According to r²SCAN, NiCu4 (I4/m) (on the lattice of TiCu4) has an average DOS within approximately ±0.2 eV of the Fermi level of 0.447 states/eV per atom.
At the WC level, CrB-type YSi (Cmcm) (-4.5% axial strain along [010] at fixed cross-section) shows an average DOS within approximately ±0.2 eV of the Fermi level of 0.516 states/eV per atom, an average vF of 4.413 10⁵ m/s, an E(ε) − E(0) of 32.89 meV/atom and a uniaxial stress σ (positive in tension) of -11.48 GPa.
According to r²SCAN, 2H-TaS2 (+3% axial strain along [1-100] at fixed cross-section) has an average DOS within approximately ±0.2 eV of the Fermi level of 0.801 states/eV per atom.
According to GGA-PBEsol, Cd3 Sn1 Zn2 (P4/mmm) (remark: doubtful) has an average DOS within approximately ±0.2 eV of the Fermi level of 0.371 states/eV per atom.
At the HSEsol level, Ni1 Rh1 Sc1 Zn1 (F-43m) shows an average DOS within approximately ±0.2 eV of the Fermi level of 0.402 states/eV per atom and an average vF of 3.864 10⁵ m/s.
According to HSE, TiNi6In (P4/mmm) (on the lattice of VNi6In) has an average DOS within approximately ±0.2 eV of the Fermi level of 0.511 states/eV per atom.
According to LAK, cubic Laves phase TaCr2 (under uniaxial strain of +1% in the [111] direction) has an average DOS within approximately ±0.2 eV of the Fermi level of 0.785 states/eV per atom, an E(ε) − E(0) of 1.151 meV/atom and a uniaxial stress σ (positive in tension) of 2.586 GPa.
At the AM05 level, In2Al2N3As (Pmm2) shows an average DOS within approximately ±0.2 eV of the Fermi level of 0.116 states/eV per atom.